transition-state theory on PBEsol run on single Bi atom adsorbed at the B step edge (triangular microfacet) of Rh(111) (remark: the same calculation in r2SCAN+rVV10 missed its lab check on barriers) finished: single-path rate of terrace migration by hopping at 25 °C = 1.1e+09 s⁻¹, single-path rate of terrace migration by hopping at 100 °C = 4.5e+09 s⁻¹, single-path rate of terrace migration by hopping at 250 °C = 2.3e+10 s⁻¹, single-path rate of terrace migration by hopping at 400 °C = 5.7e+10 s⁻¹